First-principles data

Formula	Space group	Case	Theory	Remark	Result
CH3O adsorbed on Ru(0001) precovered with 1.9 (Cp) per nm²	-	1.59 nm² cell	rev-vdW-DF2	this method missed its lab check on clean surfaces	E_form (ref. CH4(g), H2O(g), H2(g)) 0.47 eV
amorphous InGaZnO_x (In/Ga/Zn molar ratio 1/2/1)	-	O atom (bonded to 2 Ga and 1 Zn; 2.66 Å from the defect) at an O vacancy holding one H (charge -1; as H on metal; the missing O was bonded to 1 In and 2 Ga; nearest metals Ga at 1.9 Å, Ga at 1.9 Å, Zn at 3.0 Å, Ga at 3.1 Å and Ga at 3.2 Å)	r2SCAN	not checked against measurements; a learned potential made the glass; it may ionize in a larger cell; metals trap two of the electrons, and in HSE06 such forms are almost never as stable as charge +1; includes a lasting rearrangement of the glass; without the cell's charged background, about 0.2 eV higher per unit of positive charge; with the core hole its sign may differ	O 1s XPS binding energy shift (initial-state approximation) referenced to the mean of all O sites in the defect-free film 0.06 eV; initial-state oxygen 1s core-electron binding energy minus that of the same atom without the defect 0.10 eV
clean wz-ZnO(10-10) surface	-	F atom (in F5Mo; bonded to Mo, and to Zn of the surface; F-Mo 2.09 Å, F-surface Zn 1.94 Å) of reacted MoF6 (split into F5MoO (with O from the slab, on Zn) and F (on Zn)), adsorption density 0.75 nm⁻²	HSE06 ΔSCF on r2SCAN+rVV10 geometries	its lab check passed, but had no case like this; other products may be lower	F 1s BE (vs. E_vac of the adsorbate-free surface, one-point calibration to experiment) 689.70 eV
Fe_2 on Si(111):CH3, one CH3 per outermost Si atom	-	lowest-energy geometry found, no chemical reaction with the support	r2SCAN+rVV10	this method missed its lab check; may include a change of the surface itself; an atom lies within the surface; the lowest form lies wholly beneath the top layer; the flat form isn't level	per-atom dissociation energy of the supported cluster into isolated adatoms 0.10 eV; detachment energy of one atom to an isolated adatom 0.21 eV
diamond-cubic Ge	Fd-3m, #227	S_Ge–Sb_Ge center, at the measured lattice, charge +1, atom: Ge with 1 S at 2.39 Å and 3 Ge at 2.44 to 2.47 Å, 2.4 Å from the defect	PBEsol ΔSCF on r2SCAN geometries	such values missed their lab check; one k-point can split like atoms by about 0.3 eV; less sure, as charge may have moved towards the hole	Ge 2p core-level binding energy shift from the defect-free crystal 0.58 eV
shorted MIM capacitor with a wurtzite Al0.67Sc0.33N(0001) dielectric and Mo(110) electrodes	-	8 cation planes thick, ordered alloy with zigzag chains of the rarer cation, bcc Mo strained to fit the film, single domain, with 1/3 F added for each outermost cation at its top interface, polarized away from the top interface, at the interface that the polarization points toward	r2SCAN+rVV10	not checked against measurements; an interface reacted	interplanar distance from the film's interfacial cation layer to the nearest electrode plane 2.58 Å; buckling of the interfacial electrode plane 0.42 Å; areal charge density σ of the nearer electrode half from Bader analysis -3.22 e/nm²; average atoms-in-molecules (AIM) charge q(N) of the film's outermost nitrogen -2.21 e; Δz_max of the film's N beyond its outermost cations -0.33 Å
single Ni atom adsorbed on a free-standing 2H-MoS2 monolayer at +4% biaxial strain	-	-	r2SCAN+rVV10	not checked against measurements	E_f(q = 0), μ_Ni = μ(fcc Ni) 1.41 eV
homogeneous gas-phase protolytic reaction between Nb(CH3)3Cl2 and CH3OH producing Nb(CH3O)(CH3)2Cl2 and CH4	-	-	ωB97X-D3(BJ)	-	bond length r(Nb–C) (reactant 1, reacting bond) 2.13 Å; MBO of the reacting Nb–C bond in reactant 1 1.13; Nb Hirshfeld charge (first reactant) 0.79 e; H–O bond length (reacting bond, second reactant) 0.96 Å; Mayer bond index for the H-O bond that reacts in the second reactant 0.98
interstitial O near the interface of SiO2 on the polar faces of Al0.25Ga0.75N	-	5.7 Å into the amorphous SiO2 from interface 2, the N face, (000-1), of Al0.25Ga0.75N against SiO2, bonded to 1 O + 1 Si at charge +1, bonded to 1 Ga + 1 Si at charge -2, Fermi level at the VBM of Al0.25Ga0.75N, against O2 molecules	r2SCAN	one site in one model; not checked against measurements	formation energy for a defect charge of +1 1.39 eV; formation energy for a defect charge of 0 1.28 eV
Co	Fm-3m, #225	substitutional-interstitial Ti-N pair (Ti on the Co site), 108-site supercell, pair separation 3.92 Å, 1 common host neighbor, N coordinated by 6 Co	r2SCAN	-	μ(Ti) 0.71 μ_B; μ(N) 0.04 μ_B
cubic O3Y2	-	Zn_Y, charge -2, spin 1/2, on the Y site with 6 O at a mean 2.28 Å, about C1 symmetry, nucleus: Y with 6 O at 2.29 to 2.32 Å, 3.12 Å from the atom with the most spin	r2SCAN on HSE06 geometries	this charge is never the stable one	∫(ρ↑ − ρ↓) dV over the atom's Voronoi cell 0.088 electrons
Au at the Mo(110)/TiN(111) coincidence interface with N-terminated TiN	-	one solute atom per 0.98 nm², with TiN strained 0.2% and -2.7% to fit a 14:13 surface-cell match at 0.8° rotation	r2SCAN	not checked against measurements; an idealized interface, with no sites tried inside the TiN; the fracture surfaces are metastable	E_seg^FS, solute from a bulk substitutional site in Mo to the TiN fracture surface (negative = binding) 0.12 eV